Simulation summary

compound	system	method	mean length of the Si atom's bonds to the host (in the top atomic layer) [Å]	mean length of the Si atom's bonds to the host (in the third atomic layer) [Å]	mean length of the Si atom's bonds to the host (in the fifth atomic layer) [Å]
bare A face of InP(111) reconstructed with 2×2 periodicity	neutral Si atom on In's site, 1.80 nm² cell	r2SCAN+rVV10	2.28	2.29	2.30